Simulation summary

Task: estimate the MACE-MPA-0 (machine-learned potential) result for ordered Cd0.2Zn0.8O (Cm, No. 8).
Answer: lowest optical phonon at the zone centre (negative if imaginary) 63.83 cm⁻¹

Task: estimate the SevenNet-l3i5 (machine-learned potential) result for the niobium molybdenum oxide NbMo3O8 (C222, No. 21).
Answer: lowest optical phonon at the zone centre (negative if imaginary) 84.50 cm⁻¹

Q: What does PET-OMAD-S (machine-learned potential) give for wurtzite AlP (P63mc)?
A: The lowest optical phonon at the zone centre (negative if imaginary) is 92.41 cm⁻¹.

Q: What does DFT-PBE give for CrN (P-6m2)?
A: The lowest optical phonon at the zone centre (negative if imaginary) is 560.6 cm⁻¹.

Task: estimate the PET-OMat-S (machine-learned potential) result for intermetallic PtAgCu2 (R-3m, No. 166).
Answer: lowest optical phonon at the zone centre (negative if imaginary) 53.64 cm⁻¹

Task: estimate the PET-OMat-S (machine-learned potential) result for ordered RuGe0.5Si0.5 (Pmn21, No. 31).
Answer: lowest optical phonon at the zone centre (negative if imaginary) 110.8 cm⁻¹

Q: What does MACE-MPA-0 (machine-learned potential) give for the barium tantalum titanium oxide Ba2TaTiO6 (Fm-3m, No. 225)?
A: The lowest optical phonon at the zone centre (negative if imaginary) is 117.0 cm⁻¹.

Q: What does DFT-PBEsol give for ordered NaTa0.5Nb0.5O3 (R3, No. 146)?
A: The lowest optical phonon at the zone centre (negative if imaginary) is 66.36 cm⁻¹.

Task: estimate the SevenNet-l3i5+D3(BJ) (machine-learned potential) result for In2NP (Pmc21) (-2% uniaxial strain along [100]).
Answer: lowest optical phonon at the zone centre (negative if imaginary) 58.40 cm⁻¹

Task: estimate the DFT-PBE result for rutile SnO2 (P42/mnm, No. 136).
Answer: lowest optical phonon at the zone centre (negative if imaginary) 110.7 cm⁻¹

Q: What does PET-MAD-S 1.6 (machine-learned potential) give for intermetallic Ag2AuSn (F-43m, No. 216)?
A: The lowest optical phonon at the zone centre (negative if imaginary) is 63.13 cm⁻¹.

Q: What does PET-OMat-S+D3(BJ) (machine-learned potential) give for Al3As2Sb (P3m1)?
A: The lowest optical phonon at the zone centre (negative if imaginary) is 49.32 cm⁻¹.

Task: estimate the PET-OMat-S (machine-learned potential) result for MgCdNF (P3m1, No. 156) (+3% biaxial strain in the (0001) plane).
Answer: lowest optical phonon at the zone centre (negative if imaginary) 80.51 cm⁻¹

Q: What does DFT-PBE give for Al4As3Sb (Pmm2)?
A: The lowest optical phonon at the zone centre (negative if imaginary) is 69.47 cm⁻¹.

Task: estimate the DFT-PBE result for SnSi2Ge3 (I-4m2, No. 119) (+3% biaxial strain in the (001) plane).
Answer: lowest optical phonon at the zone centre (negative if imaginary) 63.91 cm⁻¹

Q: What does SevenNet-0 (machine-learned potential) give for intermetallic RuFeAl2 (P4/mmm, No. 123)?
A: The lowest optical phonon at the zone centre (negative if imaginary) is 137.5 cm⁻¹.